formula & space group & functional & result \\
\hline
BaSc2Sb2 & I4/mmm & r²SCAN+rVV10 & plasma frequency 2.44 eV; rms Fermi velocity 3.68 ×10⁵ m/s; resistivity times mean free path 32.4 ×10⁻¹⁶ Ω m²; lowest plasma frequency 2.23 eV; highest plasma frequency 2.79 eV; resistivity times mean free path along best axis 29.8 ×10⁻¹⁶ Ω m² \\
Ta4W3Rh & Pmmm & r²SCAN & plasma frequency 5.03 eV; rms Fermi velocity 5.19 ×10⁵ m/s; resistivity times mean free path 11.2 ×10⁻¹⁶ Ω m²; lowest plasma frequency 4.81 eV; highest plasma frequency 5.40 eV; resistivity times mean free path along best axis 9.75 ×10⁻¹⁶ Ω m² \\
Co3Rh2Ir4 & C2/m & r²SCAN & plasma frequency 5.11 eV; rms Fermi velocity 3.69 ×10⁵ m/s; resistivity times mean free path 7.66 ×10⁻¹⁶ Ω m²; lowest plasma frequency 4.00 eV; highest plasma frequency 6.46 eV; resistivity times mean free path along best axis 5.13 ×10⁻¹⁶ Ω m² \\
YScGaGe & Amm2 & r²SCAN & plasma frequency 2.56 eV; rms Fermi velocity 3.68 ×10⁵ m/s; resistivity times mean free path 29.9 ×10⁻¹⁶ Ω m²; lowest plasma frequency 1.16 eV; highest plasma frequency 4.01 eV; resistivity times mean free path along best axis 12.7 ×10⁻¹⁶ Ω m² \\
MgPd2Zn2 & P4/mbm & r²SCAN & plasma frequency 6.20 eV; rms Fermi velocity 8.14 ×10⁵ m/s; resistivity times mean free path 11.8 ×10⁻¹⁶ Ω m²; lowest plasma frequency 5.48 eV; highest plasma frequency 6.53 eV; resistivity times mean free path along best axis 11.8 ×10⁻¹⁶ Ω m² \\
Cu4Se3 & Fd-3m & r²SCAN & plasma frequency 2.03 eV; rms Fermi velocity 3.74 ×10⁵ m/s; resistivity times mean free path 47.4 ×10⁻¹⁶ Ω m² \\
PdTi4S8 & C2/m & r²SCAN & plasma frequency 1.67 eV; rms Fermi velocity 3.16 ×10⁵ m/s; resistivity times mean free path 59.5 ×10⁻¹⁶ Ω m²; lowest plasma frequency 1.27 eV; highest plasma frequency 2.07 eV; resistivity times mean free path along best axis 40.2 ×10⁻¹⁶ Ω m² \\
BiAlSbO6 & P-31c & r²SCAN & plasma frequency 2.56 eV; rms Fermi velocity 3.55 ×10⁵ m/s; resistivity times mean free path 28.3 ×10⁻¹⁶ Ω m²; lowest plasma frequency 2.33 eV; highest plasma frequency 2.97 eV; resistivity times mean free path along best axis 22.4 ×10⁻¹⁶ Ω m² \\
FrNi(CO3)2 & R-3 & r²SCAN+U & plasma frequency 1.24 eV; rms Fermi velocity 2.06 ×10⁵ m/s; resistivity times mean free path 66.1 ×10⁻¹⁶ Ω m²; lowest plasma frequency 0.14 eV; highest plasma frequency 1.51 eV; resistivity times mean free path along best axis 44.3 ×10⁻¹⁶ Ω m² \\
CaAu3Ge & P4/nmm & r²SCAN & plasma frequency 4.87 eV; rms Fermi velocity 6.72 ×10⁵ m/s; resistivity times mean free path 15.1 ×10⁻¹⁶ Ω m²; lowest plasma frequency 4.70 eV; highest plasma frequency 5.18 eV; resistivity times mean free path along best axis 12.6 ×10⁻¹⁶ Ω m² \\
La2Ir5Si4 & Fmmm & r²SCAN & plasma frequency 4.07 eV; rms Fermi velocity 5.18 ×10⁵ m/s; resistivity times mean free path 17.5 ×10⁻¹⁶ Ω m²; lowest plasma frequency 2.56 eV; highest plasma frequency 6.01 eV; resistivity times mean free path along best axis 9.29 ×10⁻¹⁶ Ω m² \\
ErIr3B2 & P6/mmm & r²SCAN & plasma frequency 4.29 eV; rms Fermi velocity 5.65 ×10⁵ m/s; resistivity times mean free path 16.2 ×10⁻¹⁶ Ω m²; lowest plasma frequency 3.31 eV; highest plasma frequency 5.77 eV; resistivity times mean free path along best axis 9.48 ×10⁻¹⁶ Ω m² \\
RuRhGaSi & F-43m & r²SCAN & plasma frequency 4.07 eV; rms Fermi velocity 5.38 ×10⁵ m/s; resistivity times mean free path 21.2 ×10⁻¹⁶ Ω m² \\
Y4P3Se & I4/mmm & r²SCAN & plasma frequency 3.93 eV; rms Fermi velocity 8.29 ×10⁵ m/s; resistivity times mean free path 26.5 ×10⁻¹⁶ Ω m²; lowest plasma frequency 3.76 eV; highest plasma frequency 4.01 eV; resistivity times mean free path along best axis 25.4 ×10⁻¹⁶ Ω m² \\
YPd4P2 & Pnma & r²SCAN & plasma frequency 2.84 eV; rms Fermi velocity 4.06 ×10⁵ m/s; resistivity times mean free path 26.2 ×10⁻¹⁶ Ω m²; lowest plasma frequency 1.12 eV; highest plasma frequency 4.03 eV; resistivity times mean free path along best axis 13.7 ×10⁻¹⁶ Ω m² \\
Y3RhIr2In3 & P-62m & r²SCAN & plasma frequency 3.27 eV; rms Fermi velocity 3.89 ×10⁵ m/s; resistivity times mean free path 19.4 ×10⁻¹⁶ Ω m²; lowest plasma frequency 2.69 eV; highest plasma frequency 4.20 eV; resistivity times mean free path along best axis 11.6 ×10⁻¹⁶ Ω m² \\
V3(P2S6)2 & C2 & r²SCAN+rVV10 & plasma frequency 0.36 eV; rms Fermi velocity 0.64 ×10⁵ m/s; resistivity times mean free path 262 ×10⁻¹⁶ Ω m²; lowest plasma frequency 0.26 eV; highest plasma frequency 0.44 eV; resistivity times mean free path along best axis 196 ×10⁻¹⁶ Ω m² \\
BaPd2Si & R-3m & r²SCAN & plasma frequency 5.82 eV; rms Fermi velocity 7.58 ×10⁵ m/s; resistivity times mean free path 11.9 ×10⁻¹⁶ Ω m²; lowest plasma frequency 1.79 eV; highest plasma frequency 7.01 eV; resistivity times mean free path along best axis 8.29 ×10⁻¹⁶ Ω m² \\
LaY2SnN & P4/mmm & r²SCAN & plasma frequency 4.11 eV; rms Fermi velocity 4.84 ×10⁵ m/s; resistivity times mean free path 14.4 ×10⁻¹⁶ Ω m²; lowest plasma frequency 4.00 eV; highest plasma frequency 4.16 eV; resistivity times mean free path along best axis 13.8 ×10⁻¹⁶ Ω m² \\
Zn18Al11 & Cm & r²SCAN & plasma frequency 5.43 eV; rms Fermi velocity 7.97 ×10⁵ m/s; resistivity times mean free path 14.8 ×10⁻¹⁶ Ω m²; lowest plasma frequency 5.02 eV; highest plasma frequency 5.67 eV; resistivity times mean free path along best axis 14.0 ×10⁻¹⁶ Ω m² \\
Sc2Ru4Ga3 & C2/m & r²SCAN & plasma frequency 2.68 eV; rms Fermi velocity 3.49 ×10⁵ m/s; resistivity times mean free path 25.3 ×10⁻¹⁶ Ω m²; lowest plasma frequency 2.18 eV; highest plasma frequency 3.17 eV; resistivity times mean free path along best axis 18.8 ×10⁻¹⁶ Ω m² \\
Sc5Pt4Ge6 & Immm & r²SCAN & plasma frequency 2.19 eV; rms Fermi velocity 3.46 ×10⁵ m/s; resistivity times mean free path 40.0 ×10⁻¹⁶ Ω m²; lowest plasma frequency 1.60 eV; highest plasma frequency 2.82 eV; resistivity times mean free path along best axis 28.2 ×10⁻¹⁶ Ω m² \\
ScNi2In & Pmma & r²SCAN & plasma frequency 4.20 eV; rms Fermi velocity 3.75 ×10⁵ m/s; resistivity times mean free path 11.5 ×10⁻¹⁶ Ω m²; lowest plasma frequency 3.57 eV; highest plasma frequency 4.74 eV; resistivity times mean free path along best axis 8.74 ×10⁻¹⁶ Ω m² \\
Li3PuSb2 & P-3m1 & r²SCAN & plasma frequency 0.59 eV; rms Fermi velocity 2.10 ×10⁵ m/s; resistivity times mean free path 560 ×10⁻¹⁶ Ω m²; lowest plasma frequency 0.35 eV; highest plasma frequency 0.68 eV; resistivity times mean free path along best axis 432 ×10⁻¹⁶ Ω m² \\